Computed values

Cu(acac)2 adsorbed on Al-terminated θ-CuAl2(001) precovered with 2.7 CH3CH(CH2)CH3 per nm², 1.83 nm² cell, acac: acetylacetonate | rev-vdW-DF2 (remark: the surface itself rearranges; it may split as it lands; the search may have missed a lower arrangement of the layer) | longest Cu-O bond length within the adsorbate 2.22 Å